With DD-PBE0 on HSE06 geometries, we obtain for the carbon–magnesium complex (C(N)–Mg(Al)) in wurtzite AlN (q = +1, S = 1/2, approximately C1 symmetry) (remark: this charge is never the stable one) a combined contribution of all aluminum atoms to the net spin magnetisation of 0.09 electrons, a combined contribution of all carbon atoms to the net spin magnetisation of 0.66 electrons, a combined contribution of all magnesium atoms to the net spin magnetisation of 0.04 electrons and a combined contribution of all nitrogen atoms to the net spin magnetisation of 0.21 electrons. Calculations on the iridium interstitial in corundum (Al2O3) (q = 0, S = 1/2, approximately C1 symmetry) with r2SCAN on HSE06 geometries (remark: this charge is never the stable one) yield a combined contribution of all aluminum atoms to the net spin magnetisation of -0.01 electrons, a combined contribution of all iridium atoms to the net spin magnetisation of 0.74 electrons and a combined contribution of all oxygen atoms to the net spin magnetisation of 0.27 electrons.